DFT results

| Formula | Symmetry | Case | Method | Result |
|---|---|---|---|---|
| CsLaTe₂ | R3̄m, no. 166 | (101̄4) surface plane | r2SCAN+rVV10 | ionization energy 4.61 eV |
| rhodium dioxide | Pa3̄, no. 205 | - | DFT-r2SCAN | B_0 286 GPa |
| BaNb₂O₃(AsO₄)₂ | R3̄c, no. 167 | - | DFT-HSE06 | theoretical minimum direct energy gap 4.09 eV; theoretical density 4.50 g/cc; E_hull (compound itself excluded from the hull) 2 meV atom⁻¹ |
| AuScO₂ | P6₃/mmc, no. 194 | - | DFT-r2SCAN | r2SCAN phonon thermal conductivity κ_ph in the direction of best heat conduction at 300 K 24.95 W m-1 K-1 |
| InSbTe | Pnma, no. 62 | - | G0W0 from r2SCAN, with spin-orbit coupling where it matters, at 300 K | n-type DOS effective mass m_d* at the G₀W₀ level 0.53 m0 |
| K2Zn3Se4 | Ibam | - | DFT-r2SCAN | r2SCAN high-frequency relative permittivity 4.74 |
| AsTe₃ | R3̄m, no. 166 | (112̄6) surface plane | r2SCAN+rVV10 | work function 4.92 eV |
| ZrNbCu | P4/nmm, no. 129 | - | DFT-r2SCAN | r2SCAN square-wire resistivity ρ (w = 8 nm, T = 300 K, any SOC correction included) 30.6 micro-ohm cm; electron transport relaxation time τ_tr at 300 K (Drude model, r2SCAN, incl. any SOC correction) 6.4 fs; phonon contribution to the electrical resistivity at 77 K (Ziman formula) 4.80 micro-ohm cm; unscreened free-carrier plasma energy (r2SCAN meta-GGA, any SOC correction included) 5.07 eV; relative increase in electron-phonon resistivity with temperature at 300 K in r²SCAN (spin-orbit correction included, if any) 0.359 % per K; ratio of worst-direction to best-direction resistivity in r2SCAN, after any SOC correction 2.50 |